Calculated properties

| Compound | Space group | Theory | Average QTAIM atomic volume of Mg [Å3] | Average QTAIM atomic volume of Hg [Å3] | Average QTAIM atomic volume of O [Å3] |
|---|---|---|---|---|---|
| ordered Mg0.5Hg0.5O | C2/c, No. 15 | r²SCAN | 4.8 | 19.1 | 14.1 |